Simulation summary

Formula; System; Method; Remark; Bond dissociation energy at 0 K [eV]
unimolecular decomposition of CH₃CF₂CH₃(g) to CH₃CF₂CH₂(g) and H(g); parent molecule: 2,2-difluoropropane; ωB97M-V//ωB97X-D3(BJ); not checked against measurements; 4.44
gas-phase dissociation Rh(iPr-amd)(CO)2 → Rh(CO)2 + iPr-amd; iPr-amd: N,N'-diisopropylacetamidinato; PBE0-D3(BJ)//ωB97X-D3(BJ); not checked against measurements; 3.89
gas-phase dissociation SiH3(nPr) → SiH3 + nPr; -; PBE0-D3(BJ)//ωB97X-D3(BJ); not checked against measurements; 3.44
gas-phase dissociation Mo(OEt) → Mo + OEt; -; B2GP-PLYP-D3(BJ)//ωB97X-D3(BJ); "not checked against measurements; a structure keeps a stray imaginary mode"; 3.15
the gas-phase dissociation C3H6 → C2H3 + CH3; parent molecule: propene; CCSD(T)//ωB97X-D3(BJ); not checked against measurements; 4.27
gas-phase dissociation MeCH=NH → CH3CHN + H; parent molecule: ethanimine; ωB97M-V//ωB97X-D3(BJ); not checked against measurements; 3.79
Ru–Cl bond in gas-phase RuCl; -; B2GP-PLYP-D3(BJ)//ωB97X-D3(BJ); "not checked against measurements; includes a large, rough spin-orbit shift; an atom's spin-orbit lowering may be too small"; 3.67
gas-phase dissociation Ir(EtCp)(CO) → Ir(CO) + EtCp; -; B2GP-PLYP-D3(BJ)//ωB97X-D3(BJ); "not checked against measurements; a ground state's spin is unsure"; 3.32
cleavage of the ZrCl₂–NH₂ bond in gas-phase ZrCl₂(NH₂); -; r2SCAN-D4//ωB97X-D3(BJ); not checked against measurements; 4.42
gas-phase dissociation GeH2(vinyl) → GeH(vinyl) + H; -; PBE0-D3(BJ)//ωB97X-D3(BJ); not checked against measurements; 2.33
unimolecular decomposition of BCl₂(OH)(g) to BCl(OH)(g) and Cl(g); -; r2SCAN-D4//ωB97X-D3(BJ); not checked against measurements; 5.01
the gas-phase dissociation MnOBr2 → MnBr2 + O; -; CCSD(T)//ωB97X-D3(BJ); "not checked against measurements; some of this molecule's thresholds have a large triples correction; spin-contaminated"; 2.39
gas-phase dissociation ZnEt(NH2) → ZnEt + NH2; -; PBE0-D3(BJ)//ωB97X-D3(BJ); not checked against measurements; 3.43
the gas-phase dissociation TiMe → Ti + CH3; -; ωB97M-V//ωB97X-D3(BJ); "not checked against measurements; a ground state's spin is unsure"; 2.11
unimolecular decomposition of NCO(g) to CO(g) and N(g); parent molecule: the neutral radical of the isocyanato ligand; B2GP-PLYP-D3(BJ)//ωB97X-D3(BJ); not checked against measurements; 2.42
gas-phase dissociation BH3(PMe3) → BH2(PMe3) + H; -; r2SCAN-D4//ωB97X-D3(BJ); not checked against measurements; 3.75